DFT results

Hf₀.₇Zr₀.₃O₁.₄₅N₀.₃₆/GaN heterojunction; r2SCAN with hybrid band edges (remark: a learned potential made the glass; this method failed a lab check: barrier for electrons); ΔEc (barrier for electrons) 1.01 eV
YSi/GaSb (001) Schottky contact; r2SCAN with HSE06 band edges (remark: this method failed a lab check: a barrier's change between two contacts on one III–V crystal; this method failed a lab check: a barrier's change between two nitrides or other such compounds on Si or Ge); electron injection barrier 0.22 eV; hole injection barrier 0.32 eV
film of CuTe (001) on Cu₂HgSiSe₄ (010); r2SCAN+rVV10 with HSE06 band edges (remark: this method failed a lab check: a barrier's change between two metals on one substrate); electron injection barrier 0.43 eV; hole injection barrier 0.61 eV
Ca on BeTe(110); r2SCAN with HSE06 band edges (remark: this method failed a lab check: a barrier's change between two contacts on one III–V crystal; this method failed a lab check: a barrier's change between two nitrides or other such compounds on Si or Ge); electron injection barrier 0.45 eV; hole injection barrier 1.96 eV